Computed values

| Crystal | Space group | System | Method | Electronic density of states near the Fermi level (within about 0.4 eV) [states/eV per atom] |
|---|---|---|---|---|
| AuAg2Sn | I-4m2 | In substituting for Ag (site 1 of 2), 1 in 16 | r2SCAN+SOC | 0.321 |